Computed values

| formula | symmetry | case | functional | remark | result |
|---|---|---|---|---|---|
| Ba6Mo5O24As | P-1 | (001) facet | the study of adsorption in HSE06+D4 (starting from r2SCAN's structures) | - | adsorption energy of H2O by HSE06+D4 -0.79 eV |
| V2ScAgO7 | P21/c | (100) facet, slab: large | the study of adsorption in HSE06+D4 (starting from r2SCAN's structures) | - | adsorption energy of H2O by HSE06+D4 -1.13 eV |
| Th7CeO16 | Fm-3m | (111) facet | the study of adsorption in HSE06+D4 (starting from r2SCAN's structures) | on one of two sides that nearly tie | adsorption energy of H2O by HSE06+D4 -0.74 eV |
| kyawthuite (BiSbO4) | - | (100) facet, slab: large | the study of adsorption in HSE06+D4 (starting from r2SCAN's structures) | - | adsorption energy of H2O by HSE06+D4 -0.83 eV |
| Nb5In4CuO20 | P2/c | (010) facet | the study of adsorption in HSE06+D4 (starting from r2SCAN's structures) | - | adsorption energy of H2O by HSE06+D4 -1.12 eV |
| rhombohedral Bi2Se3 | - | (0001) facet | the study of adsorption in HSE06+D4 (starting from r2SCAN's structures) | - | adsorption energy of H2O by HSE06+D4 -0.15 eV |
| anatase (TiO2) | - | (101) facet, slab: large | the study of adsorption in HSE06+D4 (starting from r2SCAN's structures) | - | adsorption energy of H2O by HSE06+D4 -0.82 eV; adsorption energy of NH3 by HSE06+D4 -1.13 eV; adsorption energy of H2O less that of NH3 by HSE06+D4 0.31 eV |